- Zn$_3$SeTe$_2$ (P3m1): PET-OMat-S+D3(BJ) (machine-learned potential) ΔH$_f$ -0.46 eV atom⁻¹
- ScLa$_2$InO$_6$ (R3): rSCAN effective mass of electrons 0.93 m0